{"compound": "β-silicon nitride", "system": "Mg_Si, in its lowest form at each charge", "method": "HSE06", "remark": "not checked against measurements", "charge-state -1 relaxation volume, Fermi level pinned to the valence band edge [Å³]": 10.0, "V_rel (q = -1, EF = CBM) [Å³]": 7.8}
{"compound": "dinickel silicide", "space_group": "Pnma", "system": "C_i migration, at the highest saddle for diffusion within the (100) plane, C next to 4 Ni and 2 Si", "method": "r2SCAN", "remark": "rough, from a coarse k-mesh", "defect relaxation volume [Å³]": 9.5}
{"compound": "monoclinic zirconia", "system": "Ge_Zr–Va_O complex, in its lowest form at each charge", "method": "HSE06", "remark": "not checked against measurements", "charge-state -1 relaxation volume, Fermi level pinned to the valence band edge [Å³]": 3.3, "V_rel (q = -1, EF = CBM) [Å³]": 3.9}
{"compound": "gold", "space_group": "Fm-3m", "system": "Cu_Au", "method": "r2SCAN", "remark": "the same calculation in PBEsol missed its lab check", "defect relaxation volume [Å³]": -5.1, "dE_f/dε for biaxial strain in the (111) plane, tension positive [meV/%]": 26, "∂E_form/∂ε for [100] uniaxial loading with free lateral relaxation, tensile strain positive [meV/%]": 3}
{"compound": "alpha-quartz silica", "space_group": "P3221", "system": "B_Si–F_i complex, in its lowest form at each charge", "method": "DD-r²SCAN", "remark": "not checked against measurements", "charge-state -1 relaxation volume, Fermi level pinned to the valence band edge [Å³]": 5.5, "V_rel (q = -1, EF = CBM) [Å³]": -15.2}
{"compound": "Al3Sc", "space_group": "Pm-3m", "system": "Ru on Al's site", "method": "r2SCAN", "defect relaxation volume (216-site supercell) [Å³]": -2.8, "nearest defect atom–Al distance [Å]": 2.76, "QTAIM charge of the Ru defect atom [e]": -2.47}
{"compound": "zinc-blende Si0.5Ge0.5", "system": "Zr_i, an ordered alloy, in the lowest form on its migration path", "method": "r2SCAN", "remark": "not checked against measurements", "charge-state +1 relaxation volume, Fermi level pinned to the valence band edge [Å³]": 19.3, "V_rel (q = +1, EF = CBM) [Å³]": 16.5}
{"compound": "InGaZnO4", "space_group": "P2/m", "system": "Li on Zn's site next to N on O's site, with its cations ordered, in its lowest form at each charge", "method": "DD-r²SCAN", "remark": "not checked against measurements", "charge-state +3 relaxation volume, Fermi level pinned to the valence band edge [Å³]": 12.8, "V_rel (q = +3, EF = CBM) [Å³]": 23.9}